Calculated properties

RPBE at r2SCAN's lattice predicts that the O_As-Mg_Ga associate in ZB GaAs (charge state -2, Cs symmetry) has an average distance between the defect O and its 2 neighbouring Ga atoms in a supercell of 64 lattice sites sampled at a single k-point of 1.941 Å and a bond length r(Mg–O) at the defect centre (64-site cell, one-point Brillouin-zone sampling) of 2.008 Å.